Formula	Case	Theory	Remark	Result
decomposition of surface-bound CH₃OH to surface-bound CH₃O and H on Ru(0001) with 5.9 coadsorbed O atoms per nm²	surface cell area 1.02 nm²	r²SCAN+rVV10//rev-vdW-DF2	the same calculation in rev-vdW-DF2 missed its lab check on clean surfaces' barriers; any barrier to entering the layer is left out	transition-state energy relative to the gas-phase reactant -0.09 eV
rhombohedral LAO	Sn dopant on an Al site, charge -1, atom: O with 1 Al at 1.80 Å, 1 Sn at 2.18 Å and 3 La at 2.28 to 3.23 Å, 2.2 Å from the defect	DFT (r2SCAN)	-	net Bader charge on O in the ground state -1.44 e; defect-induced change in the Bader charge on oxygen 0.11 e
gaseous NbF5(thf)	name: pentafluoro(tetrahydrofuran)niobium	B2GP-PLYP-D3(BJ)//ωB97X-D3(BJ)	not checked against measurements	vertical ionization potential 11.30 eV; first adiabatic ionization energy (cation fragmented but still loosely held together) 10.23 eV; EA (vertical) 0.42 eV; EA_adiab 1.27 eV; anion vertical detachment energy 2.04 eV
Pd at the coincidence interface of Rh(111) with β-Si3N4(0001)	one solute atom per 1.56 nm², matched at 25:3 surface cells, rotated by 30°, Si3N4 strained by 2% and 2%	RPBE	the same calculation in r2SCAN missed its lab check; an idealized interface, with no sites tried inside the Si3N4; the fracture surfaces are metastable; includes a transfer of charge that parted faces wouldn't have	Rice-Wang change in cleavage work per impurity atom (negative when embrittling), impurity left on the Si₃N₄ side of the cleaved interface 0.48 eV
isolated slab with 8 metal-atom layers built from bulk antipolar Pbca ZrO₂ in the (210) orientation	indexed in a 10.1 × 5.3 × 5.1 Å basis, double-sided H₂O adsorption, 6 per side per 74 Å² cell	r²SCAN+rVV10	not checked against measurements; sensitive to the arrangement of H	absolute value of the vacuum-level discontinuity across the film 0.00 eV; IP − IP_bare (each from the bulk valence band edge and averaged over both faces) 0.16 eV
gallium phosphide	interstitial Ar (Arᵢ) diffusion, path: the lowest for long-range travel, charge 0	DFT-PBEsol	not checked against measurements	lowest eigenvalue of the saddle-point elastic dipole tensor relative to the orientation-averaged ground state (positive for lattice expansion) -3.8 eV; middle principal value of the elastic dipole difference between the transition state and the orientational average of the ground state, positive for expansion -2.5 eV; largest principal value of the saddle-point elastic dipole tensor relative to the orientationally averaged ground-state dipole tensor (positive for lattice expansion) 10.5 eV
a Si vacancy near the interface of nitrided SiO2 on the polar faces of 4H-SiC	5.8 Å into the 4H-SiC from interface 1, the Si face, (0001), of 4H-SiC against nitrided SiO2, at a site bonded to 4 C, Fermi level at the VBM of 4H-SiC, against Si	HISS	one site in one model; the defect moves or rebonds away from this site; not checked against measurements	defect formation energy E_f for q = +2 3.40 eV; defect formation energy E_f for q = 0 7.20 eV
clean Si(100)-p(2×2) with buckled dimers	surface Si atom (bonded to 3 Si, and to Ti of the adsorbate; 0.2 Å below the adsorbate-free surface's top heavy atom) beside the adsorbed product of the step Ti(NMe2)4 → Ti(NMe2)3* + NMe2*, surface coverage 0.85 nm⁻²	HSE06 ΔSCF on r²SCAN+rVV10 geometries	its lab check passed, but had no case like this; the product may have lower forms	Si 2p3/2 core-level binding energy (CLBE, from the surface's pre-adsorption vacuum level, aligned to one measured peak) 103.93 eV; Si 2p3/2 core-level shift with respect to the substrate line -0.37 eV